According to r2SCAN, an O atom (of a hydroxyl; neighbours Ga at 2.12 Å (which has 6 O), In at 2.18 Å (6 O), In at 2.33 Å (6 O); H at 0.978 Å; 0.98 Å from the defect) at interstitial H (charge +1; as a hydroxyl; nearest metals In at 2.6 Å, In at 2.8 Å, Ga at 2.8 Å, In at 2.9 Å and Ga at 3.1 Å) in amorphous indium gallium zinc oxide with an atomic ratio of In:Ga:Zn = 2:1:1 (remark: such values missed their lab check; a learned potential made the glass) has a ¹⁷O quadrupole coupling C_Q (eQV_zz/h) of -5.47 MHz and an EFG asymmetry parameter η of 0.52.
At the r²SCAN ΔSCF on r²SCAN+rVV10 geometries level, a Ta atom (bonded to 5 Cl, and to 3 O of the surface) of intact adsorbed TaCl5 on bare alpha-Al2O3 (0001) (surface coverage 0.73 nm⁻²) (remark: not checked against measurements; less sure for a transition metal in a compound) shows an initial-state Ta 4f7/2 chemical shift referenced to Ta bonded to 5 Cl atoms in the free TaCl5 molecule of -0.02 eV.
According to LAK on r²SCAN geometries, InGaZnO4 (R3m) with Ge on 11.1% of the Ga sites (1.4×10²¹ cm⁻³) (crystal with Ga and Zn in separate layers, periodic array of neutral dopants, at the undoped r2SCAN lattice, no spin-orbit coupling) (remark: not checked against measurements) has a doping-induced valence band edge shift (aligned at the host cores) of -0.063 eV, a Bloch character retained by the valence band edge of 98 %, a VBM weight on Ge of 0.1 %, a CBM shift upon doping, with host-core alignment of -0.129 eV, a spectral weight retained by the conduction band edge of 99 % and a germanium character of the conduction band edge of 3.5 %.
According to r²SCAN+rVV10, wurtzite AlN with Zn on 25% of the cation sites and V on 12.5% of the cation sites (stress-free, one quasi-random Al30Zn12V6N48 cell) has a mean net Bader charge of Al of 2.50 e, a mean net Bader charge of V of 1.99 e, a mean net Bader charge of Zn of 1.12 e and a mean net Bader charge of N of -2.09 e.
At the LDA level, rutile TiO2 ((111) film clamped to the lattice of RuO2, space group Cm, the ideal rutile cell's axes a ≤ b) (remark: the same calculation in r2SCAN+rVV10 missed its lab check; its symmetry isn't settled; r2SCAN+rVV10 missed a lab check of how strain shifts anatase's soft mode; undoped rutile TiO2 comes out much too soft) shows a soft-mode frequency along the a axis of 85 cm⁻¹, a soft-mode frequency (E ∥ b) of 85 cm⁻¹, a soft-mode frequency along the c axis of 5 cm⁻¹, a proportion of the ionic dielectric response along a arising from the soft phonon of 0.31, a soft-mode fraction of the ionic dielectric constant along b of 0.31 and a soft-mode share of the c-axis lattice permittivity of 0.16.
At the r²SCAN+rVV10 level, the band of the bend of OH bonded to two Hf (mixed with the Hf-O stretch of OH bonded to two Hf; the 4th highest in wavenumber of 5 such; one mode per cell) at the reacting site after the step O-HfCl3* + H2O → O-HfCl2(OH)* + HCl (earlier: HfCl4 binds at O-H and loses Cl as HCl) on hydroxylated m-HfO2(-111) surface (OH coverage: 2.3 nm⁻² terminal, 2.3 nm⁻² bridging) (cell area 1.3 nm²) (remark: the product may have lower forms) shows a relative weight of the specified vibration in the band of 53 %.
At the harmonic transition-state theory on optB88-vdW//rev-vdW-DF2 level, the reaction Si2* → 2 Si* on Mo(321) (remark: the same calculation in rev-vdW-DF2 missed its lab check on barriers; an adsorbate's atoms are at most weakly bonded to each other) shows a log10(k1/s⁻¹), forward step, T = 200 °C of 9.5, a log10(k1/s⁻¹), forward step, T = 300 °C of 10.1 and a log10(k1/s⁻¹), forward step, T = 400 °C of 10.4.
At the scalar-relativistic PBE0 level, a neutral Ne atom interacting with a neutral Se atom in vacuum (lowest state found, referenced to the free atoms) (remark: not checked against measurements) shows a pair potential V(r) at r = 1 Å of 51.69 eV, a pair potential V(r) at r = 1.1 Å of 32.03 eV, a pair potential V(r) at r = 1.2 Å of 20.34 eV, a pair potential V(r) at r = 1.3 Å of 13.25 eV, a pair potential V(r) at r = 1.4 Å of 8.876 eV and a pair potential V(r) at r = 1.5 Å of 6.135 eV.
According to r²SCAN+rVV10, the reaction Si2H6(g) + H* → SiH3* + SiH4(g) (exchange with a surface group; the molecule's Si atom gives one of its own H atoms to the leaving group, and takes the surface's) at a surface Si atom on H-covered Si(001)-2×1, strained by +3.0% in its plane (2.51 nm² cell) has a zero-point vibrational contribution to the activation energy out of the adsorbed precursor state of -0.05 eV, a difference in zero-point energy between the transition state and the separated reactants of -0.01 eV, a change in zero-point energy on adsorption, before reaction of 0.04 eV and a ΔZPE of reaction (separated reactants → separated products) of -0.01 eV.
According to scalar-relativistic r²SCAN, a neutral Cr atom interacting with a neutral Pb atom in vacuum (lowest state found, referenced to the free atoms) (remark: not checked against measurements) has a pair potential V(r) at r = 0.3 Å of 10864.1 eV, a pair potential V(r) at r = 0.35 Å of 7212.3 eV, a pair potential V(r) at r = 0.4 Å of 4921.7 eV, a pair potential V(r) at r = 0.45 Å of 3480.7 eV, a pair potential V(r) at r = 0.5 Å of 2531.6 eV and a pair potential V(r) at r = 0.6 Å of 1388.2 eV.
According to r²SCAN+rVV10, the reaction O-VOCl2* + H2O → O-VOCl(OH)* + HCl (co-reactant's ligand exchange; following O-H* + VOCl3 → O-VOCl2* + HCl; the grafted V is bonded to one O of the surface) on silanol-terminated SiO2(101) in the α-cristobalite structure, αOH = 4.9 OH/nm² (single silanols only) (1.63 nm² surface cell) has a d(V-O) of the new bond, product of 1.76 Å and a d(H-O) of the new bond, product of 0.97 Å.
At the rev-vdW-DF2 level, the reaction Ni(CO)3* → Ni(CO)2* + CO* on Al/Ni-terminated NiAl(110) precovered with 5.3 Al(CH3) per nm² (surface cell area 0.94 nm²) (remark: this method puts whole depositions too far uphill) shows a reaction energy relative to isolated adsorbed species, without coadsorbate interactions of -0.77 eV.